DFT results

When HfMoSn2S8 (space group C2/m) (+1.5% biaxial strain in the (010) plane, other dimensions held) is calculated with PBEsol, the lowest optical-branch frequency at the BZ center (negative for an imaginary mode) is -87.77 cm^-1.